- Au3Cu in I4/mmm: r²SCAN volume-specific absorption cross-section σ_abs/V of a small sphere in H₂O (400–700 nm) 31 μm²/μm³, volume-specific absorption cross-section σ_abs/V of a small sphere in H₂O (700–1350 nm) 1.2 μm²/μm³